Calculated properties

With r²SCAN-L, we obtain for tetragonal Hf$_2$TaCN$_2$ [I4/mmm] a density of states within about 0.2 eV of the Fermi level of 0.267 states/eV per atom.
With DFT-PBEsol, we obtain for cubic double perovskite strontium aluminum niobate a calculated smallest direct gap of 3.059 eV.